Simulation summary

According to hybrid DFT (HSE06), a (10-10) slab of KRhSe2 (space group #164) (9.9 Å thin film) has an electron affinity of 3.41 eV.

According to HSEsol, a (010) slab of Hf6CoPd2 (space group #38) (20.6 Å thin film) has a density of states within about 0.2 eV of the Fermi level of 0.744 states/eV per atom.

At the DFT (r2SCAN) level, La5P4Sb (space group C2/m) shows a lattice constant a of 14.47 Å, a lattice constant b of 4.353 Å and a lattice constant c of 10.71 Å.

According to DFT (r2SCAN), a neutral Au vacancy (site 2 of 2) in Pd12Au3Bi (space group P4/mmm) (32-atom cell, from the pure elements) has a formation energy of 1.59 eV.

According to HSEsol, the (010) surface of SnSe3 (space group P21/m) (8.2 Å film) (remark: doubtful: it includes the strain energy of another functional's geometry) has a surface energy of 0.23 J/m2.

At the SG4 level, Sc3Ir2Zn (space group P4/mmm) shows a theoretical band gap of 0.00 eV.

At the r²SCAN+D3(BJ)-ATM level, Rb2SnTe5 (space group #69) shows a theoretical widest gap near the Fermi level of 0.878 eV and a theoretical gap between filled and empty levels of 0.878 eV.

At the hybrid DFT (HSE06) level, a Ni substitutional on Zn (Ni_Zn) in ZrTiZn4 (space group #216) (1 out of 16) shows a density of states within about 0.4 eV of the Fermi level of 0.348 states/eV per atom, a spin polarisation near the Fermi level of -2.86 % and a largest spin moment on one atom of 1.666 μB.

At the OFR2 level, a N substitutional on C (N_C) (next to 3 Cr and 3 Ti) in TiCr3C2Si2 (space group #156) (1 out of 8) (remark: doubtful: it includes the strain energy of another functional's geometry) shows a substitution energy of -1.39 eV.

According to r²SCAN+rVV10, a (010) slab of La6NO5 (space group #12) (16.3 Å thin film) has a work function of 2.93 eV.

According to DFT (r2SCAN), Nb3B2 (space group #127) has a density of states within about 0.2 eV of the Fermi level of 0.250 states/eV per atom.

According to DFT (PBEsol), neutral interstitial Ga (Ga_i) in In2Ga4N5As (space group #143) (36-site supercell) has a theoretical gap between filled and empty levels of 0.000 eV.